crystal & symmetry & theory & remark & enthalpy of formation [eV atom⁻¹] \\
\hline
tetragonal KPt$_{2}$As$_{2}$ & I4/mmm & PBEsol & - & -0.4 \\
tetragonal Li$_{2}$BaTiO$_{4}$ & I$\bar{4}$2m & HSE06 & - & -2.8 \\
monoclinic Fr$_{3}$Cs$_{3}$H$_{2}$F$_{4}$ & C2/m & r²SCAN & - & -1.9 \\
trigonal Hf$_{4}$ZrS$_{9}$Te & P3m1 & r2SCAN+SOC & doubtful: it includes the strain energy of another functional's geometry & -1.7 \\
Mg2TiGeO6 & C2/m & SevenNet-l3i5 (machine-learned potential) & - & -2.4 \\
Cs2Cu2Cl2IBr & Amm2 & PBEsol & - & -1.2 \\
orthorhombic Br$_{4}$I$_{3}$Cl & Imm2 & LDA & - & -0.5 \\
cubic Ti$_{5}$Cu$_{3}$ & Im$\bar{3}$m & PBEsol & - & 0.0 \\
rhombohedral Ba$_{3}$Y$_{4}$O$_{9}$ & R3 & LDA & doubtful: it includes the strain energy of another functional's geometry & -3.5 \\
orthorhombic CsTaO$_{3}$ & Cmmm & SevenNet-0+D3(BJ) (machine-learned potential) & - & -2.6 \\
rhombohedral HgGa$_{4}$P$_{4}$S & R3m & PBEsol & - & -0.4 \\
trigonal Na$_{2}$HfF$_{6}$ & P$\bar{3}$1m & PBEsol & - & -3.4 \\
Sr4NiPtCu2P4 & Imm2 & LDA & doubtful: it includes the strain energy of another functional's geometry & -1.0 \\
Sn8S3SeTe4 & R-3m & PET-OMat-S (machine-learned potential) & - & -0.3 \\
orthorhombic Nb$_{5}$Ga & Cmmm & WC & doubtful: it includes the strain energy of another functional's geometry & -0.1 \\
HgZn3S3Se & R3m & PBEsol+D3(BJ) & - & -0.6 \\